Calculations on Ni<sub>5</sub>Co<sub>3</sub>Ru<sub>2</sub> (space group P3m1) with hybrid DFT (HSE06) (remark: doubtful) yield a formation energy of 0.1 eV/atom.